DFT results

Formula & Space group & Method & Lowest Γ-point phonon frequency excluding acoustic modes (imaginary reported as negative) [1/cm] \\
\hline
Co$_{4}$Ru$_{3}$Ni & C222 & r²SCAN & 108.2 \\